{"compound": "Ti(CH3)Cl on the Al-terminated (110) surface of Al3Ti", "method": "rev-vdW-DF2", "remark": "this method missed its lab check", "formation energy referenced to solid Ti and gas-phase CH4, HCl and H2 [eV]": -1.58}
{"compound": "CH2CHCHCH adsorbate on Ru(10-15)", "method": "rev-vdW-DF2", "remark": "this method missed its lab check", "E_form using CH4 gas and H2 gas as references [eV]": 2.52}
{"compound": "F on O's site in amorphous In-Ga-Zn oxide (In:Ga:Zn = 1:2:1)", "system": "at an O site originally bonded to Zn at 1.99 Å, In at 2.16 Å, Ga at 2.18 Å, In at 2.23 Å, Fermi level at the conduction band minimum, against ½F2 and ½O2", "method": "HISS", "remark": "a learned potential made the glass; not checked against measurements; one site in one model; includes a lasting rearrangement of the glass", "ΔEf (charge -1) [eV]": -0.44}
{"compound": "F_O in amorphous In-Ga oxide (In:Ga = 3:1)", "system": "site: O, original coordination: 2 Ga (1.89, 1.98 Å) + 2 In (2.15, 2.45 Å), Fermi level: CBM, reference states: ½F2 and ½O2", "method": "DD-PBE0", "remark": "a learned potential made the glass; not checked against measurements; one site in one model", "ΔEf (charge +1) [eV]": -0.72, "ΔEf (charge -1) [eV]": 1.84}
{"compound": "Cl_O in low-density a-InGaZnO4 (5.53 g/cm³)", "system": "in place of an O atom that was bonded to Ga at 1.81 and 1.90 Å and In at 2.14 Å, Fermi level at the bottom of the conduction band, with 1/2 Cl2 and 1/2 O2 as references", "method": "r2SCAN", "remark": "a learned potential made the glass; not checked against measurements; one site in one model", "ΔEf (charge +1) [eV]": 1.33}
{"compound": "O_i in a-In-Ga-Zn-O (In:Ga:Zn = 10:1:1)", "system": "at a site where it rests at charge 0 as a peroxide ion, with O bonded to Ga at 1.86 Å, In at 2.40 Å, and O bonded to Zn at 2.19 Å, In at 2.20 Å, In at 2.22 Å, Fermi level at the conduction band minimum, against ½O2", "method": "HSE06", "remark": "a learned potential made the glass; not checked against measurements, and a related check on crystals missed; a single hole may be bound too weakly; one site in one model", "ΔEf (charge -1) [eV]": -0.07}
{"compound": "SiClOCH(CH2N(CH3)2)(CH3) adsorbed on the mixed Ni/Si-terminated NiSi(111) surface", "method": "rev-vdW-DF2", "remark": "this method missed its lab check", "formation energy (against CH4(g), NH3(g), H2O(g), SiH4(g), HCl(g) and H2(g)) [eV]": 1.04}
{"compound": "incoming H atom adsorbed on Ir(111) with 5.0 O per nm² already on the surface", "system": "in-plane cell area 1.61 nm²", "method": "RPBE//rev-vdW-DF2", "remark": "the same calculation in rev-vdW-DF2 missed its lab check on clean surfaces", "formation energy referenced to gas-phase H2 [eV]": -0.25}
{"compound": "an O vacancy holding one H in amorphous In-Sn-Zn oxide (In:Sn:Zn = 3:1:2)", "system": "mean over sites, Fermi level at the conduction band minimum, against ½O2 and ½H2", "method": "HSE06 (relaxed in HSE06)", "remark": "a learned potential made the glass; not checked against measurements; some of its traps are shallow in r2SCAN, and may ionise in a larger cell", "ΔEf (charge -1) [eV]": 4.55}
{"compound": "COOH on Al/Co-terminated CoAl(110)", "method": "optB88-vdW//rev-vdW-DF2", "remark": "the same calculation in rev-vdW-DF2 missed its lab check", "E_f [H2O(g)/CH4(g)/H2(g) reference] [eV]": 0.83}
{"compound": "Ti(N(CH3)2)Cl2 adsorbed on Al-terminated γ-TiAl(110)", "method": "RPBE//rev-vdW-DF2", "remark": "the same calculation in rev-vdW-DF2 missed its lab check", "formation energy relative to Ti(s), CH4(g), NH3(g), HCl(g) and H2(g) [eV]": -1.56}
{"compound": "F_O in amorphous Ga-Zn oxide (Ga:Zn = 2:1)", "system": "at an O site originally bonded to Zn at 1.93 Å, Ga at 1.93 Å, Ga at 1.95 Å, Zn at 2.08 Å, Fermi level at the conduction band minimum, against ½F2 and ½O2", "method": "r2SCAN", "remark": "a learned potential made the glass; not checked against measurements; one site in one model; may include the glass's own relaxation", "ΔEf (charge +1) [eV]": -0.40, "ΔEf (charge -1) [eV]": 0.45}
{"compound": "CH3CH2CH2CH2 adsorbed on Si-terminated CoSi2(111)", "method": "optB88-vdW//rev-vdW-DF2", "remark": "the same calculation in rev-vdW-DF2 missed its lab check", "E_form using CH4 gas and H2 gas as references [eV]": 1.85}
{"compound": "SiCl2I adsorbed on Si-terminated hexagonal MoSi2(10-11)", "method": "optB88-vdW//rev-vdW-DF2", "remark": "the same calculation in rev-vdW-DF2 missed its lab check; the surface itself rearranges; some starts fell apart, so it may be short-lived", "formation energy with HCl(g), SiH4(g), HI(g) and H2(g) as reference species [eV]": -3.41}
{"compound": "interstitial Cl in amorphous In-Ga-Zn oxide (In:Ga:Zn = 1:3:2)", "system": "at a site where it rests at charge -1 as a chloride ion, with Cl bonded to Zn at 2.52 Å, Ga at 2.59 Å, Ga at 2.64 Å, In at 2.93 Å, Fermi level at the conduction band minimum, against ½Cl2", "method": "HSE06", "remark": "a learned potential made the glass; not checked against measurements; one site in one model; includes a lasting rearrangement of the glass", "ΔEf (charge -1) [eV]": -1.28}
{"compound": "homoepitaxial Al adatom on fcc Al(311)", "system": "unreconstructed surface", "method": "PBEsol", "remark": "not checked against measurements", "bulk-referenced formation energy [eV]": 0.24}
{"compound": "SiCl2CH3 on the Si-terminated (111) surface of NiSi2", "method": "RPBE//rev-vdW-DF2", "remark": "the same calculation in rev-vdW-DF2 missed its lab check", "formation energy with CH4(g), SiH4(g), HCl(g) and H2(g) as reference species [eV]": -1.36}
{"compound": "SiClI2 on Si-terminated C54-TiSi2(111)", "method": "r²SCAN+rVV10//rev-vdW-DF2", "remark": "the same calculation in rev-vdW-DF2 missed its lab check", "formation energy with HCl(g), SiH4(g), HI(g) and H2(g) as reference species [eV]": -3.34}
{"compound": "interstitial oxygen near the interface between amorphous HfO2 and the underlying amorphous SiO2", "system": "1.8 Å into the amorphous HfO2 from interface 2, bonded to 4 Hf at charge +2, bonded to 2 Hf + 1 Si at charge -2, Fermi level at the VBM of amorphous HfO2, against O2 molecules", "method": "r2SCAN", "remark": "one site in one model; includes a wider rearrangement of the stack; the defect moves or rebonds away from this site; not converged with the cell's size; its depth differs with its charge; not checked against measurements", "ΔEf, charge state -2 [eV]": 2.13}
{"compound": "interstitial O in amorphous In-Ga oxide (In:Ga = 1:5)", "system": "at a site where it rests at charge 0 as a peroxide ion, with O bonded to Ga at 1.88 Å, In at 2.13 Å, and O bonded to Ga at 1.86 Å, Fermi level at the conduction band minimum, against ½O2", "method": "DD-PBE0", "remark": "a learned potential made the glass; not checked against measurements, and a related check on crystals missed; a single hole may be bound too weakly; one site in one model", "ΔEf (charge -1) [eV]": -0.43}
{"compound": "Sc(CH3NC(CH3)NCH2) adsorbed on Al/Sc-terminated Al3Sc(111) precovered with 12.1 N per nm²", "system": "in-plane cell area 1.16 nm²", "method": "r²SCAN+rVV10//rev-vdW-DF2", "remark": "the same calculation in rev-vdW-DF2 missed its lab check on clean surfaces; the surface itself rearranges; the layer rearranges into a lower form than its reference; the layer has a lower arrangement that the search missed; may include a further rebuilding of the surface", "formation energy referenced to solid Sc and gas-phase CH4, NH3 and H2 [eV]": 0.09}
{"compound": "interstitial O in non-crystalline In-Ga oxide of metal ratio In:Ga = 2:1", "system": "at a site where it rests at charge 0 as a peroxide ion, with O bonded to Ga at 2.03 Å, In at 2.17 Å, In at 2.58 Å, and O bonded to Ga at 2.13 Å, In at 2.23 Å, Fermi level at the conduction band minimum, against ½O2", "method": "r2SCAN", "remark": "a learned potential made the glass; not checked against measurements, and a related check on crystals missed; one site in one model", "ΔEf (charge 0) [eV]": 0.58, "ΔEf (charge -2) [eV]": -0.16}
{"compound": "substitutional F at the O site in a-InGaZnO with In:Ga:Zn = 1:1:2", "system": "O site with initial bond lengths O–Zn 1.93, 2.01, 2.11 Å and O–In 2.08 Å, Fermi level at the CBM, chemical potentials from ½F2 and ½O2", "method": "DD-PBE0", "remark": "a learned potential made the glass; not checked against measurements; one site in one model", "ΔEf (charge +1) [eV]": -0.48, "ΔEf (charge -1) [eV]": -0.69}
{"compound": "CH2CHCHC adsorbate on Rh(111)", "method": "rev-vdW-DF2", "remark": "this method missed its lab check", "E_form using CH4 gas and H2 gas as references [eV]": 3.21}